crystal; symmetry; case; experiment; theory; remark; result
SnSi2Ge3; I-4m2, #119; neutral Sn_Ge center (next to 2 Si and 2 Sn), under +1% of biaxial strain in the (001) plane, 54-atom cell, from the pure elements; -; RPBE; doubtful: it includes the strain energy of another functional's geometry; E_form 0.62 eV
NbSnS3Se; Cm, #8; -; -; r2SCAN+D3(BJ); -; atomic volume 23.1 Å^3/atom
tungsten disulphide; P63/mmc, #194; 2D sheet, 4 layers; bulk WS2 (P63/mmc): smallest direct gap = 1.98 eV (300 K, A exciton transition energy, exciton binding not added); HSE06@PBE; -; computed direct band gap 2.381 eV
HfIr3; Pm-3m; -; -; MS2; -; DOS within ~0.4 eV of EF 0.731 states/eV per atom
titania(10-11) surface; P3121, #152; 7.8 Å film; TiO2 (rutile, P42/mnm): mean surface energy = 2.2 J/m² (anhydrous surface); PET-OMAD-S (machine-learned potential); -; E_surf 0.27 J/m²
chromium trifluoride(10-10) surface; R-3c, #167; 5.7 Å film; -; r²SCAN; -; net magnetic moment μ 0.75 μB/atom
AgAl; P-6m2, #187; -; -; LDA; -; "DOS within ~0.2 eV of EF 0.258 states/eV per atom; Fermi velocity averaged over the Fermi surface 9.959 10⁵ m/s"
MgO; Fm-3m; (110) surface, 4.5 Å film; bulk MgO (Fm-3m): band gap = 8.0 eV (probably optical gap); HSEsol; -; computed band gap Eg 2.59 eV